DFT results

- CaPd2P2 (I4/mmm): HSE06 (remark: not checked against measurements) a-axis ρ₀λ figure of merit in the constant-mean-free-path approximation 16.3 ×10⁻¹⁶ Ω m², ρ₀λ product along c (constant mean free path approximation) 9.85 ×10⁻¹⁶ Ω m², (ρ₀λ)_avg, average over transport directions, constant mean free path 13.4 ×10⁻¹⁶ Ω m²
- IGZO (P2/m, no. 10), Hf_In-Oᵢ, Ga and Zn ordered in rows, charge +2, spin 1/2, on the In site with 6 O at a mean 2.19 Å, about Cs symmetry, nucleus: O with 1 O at 1.32 Å and 2 In at 2.26 to 2.27 Å, part of the defect, 1.32 Å from the atom with the most spin: r2SCAN on HSE06 geometries (remark: in a test radical the isotropic part was over 25% off the all-electron value) ¹⁷O isotropic hyperfine coupling constant -50.6 MHz, uniaxial hyperfine constant b of the oxygen-17 nucleus (A∥ = a + 2b) -66.8 MHz